First-principles data

[r2SCAN ΔSCF on r2SCAN+rVV10 geometries] hydroxylated α-cristobalite SiO2(101) (single silanols, 4.9 OH/nm²), surface O atom (bonded to Si, and to Hf of the adsorbate; 0.4 Å below the adsorbate-free surface's top heavy atom) beside the adsorbed product of the step Hf-O-H* + HfCl4 → Hf-O-HfCl3* + HCl (earlier: HfCl4 binds at O-H and loses Cl as HCl, then H2O replaces the grafted group's Cl with OH, releasing HCl (three times)), coverage 0.61 per nm² (remark: its lab check passed, but had no case like this; the product may have lower forms): BE(O 1s) relative to E_vac of the surface prior to adsorption (single-line experimental calibration) = 537.36 eV, O 1s relative binding energy (substrate line set to zero) = -0.61 eV, initial-state O 1s chemical shift referenced to the substrate signal = 0.00 eV, relaxation contribution to the O 1s chemical shift with respect to the substrate peak = -0.61 eV